First-principles data

When Pd3Ca7O12 (C2) (gap: HSE06, wavelength: 193, period: 100, width: 30, height: 150) is calculated with an index that was given by hand (remark: with an index that was given by hand), the TM transmittance of the wire-grid polarizer at 193 nm is 28 %, the n_film(193 nm) is 2.21 and the optical constant k of the film at 193 nm is 1.16.